{"formula": "β-Si₃N₄(0001) (NH₂: 6.0 nm⁻², NH: 6.0 nm⁻²)", "case": "band of the antisymmetric Hf-N stretch of NH2 bonded to Hf (2 modes per cell) at the reacting site after the step N-HfCl(NH2)2* + NH3 → N-Hf(NH2)3* + HCl (earlier: HfCl4 binds at N-H and loses Cl as HCl, then NH3 replaces the grafted group's Cl with NH2, releasing HCl (twice)), 1.5 nm² supercell", "xc": "rev-vdW-DF2", "remark": "not checked against measurements; the product may have lower forms; less sure, as it couples to atoms that were held", "infrared intensity (per cell, field normal to the surface) [km/mol]": 0.6}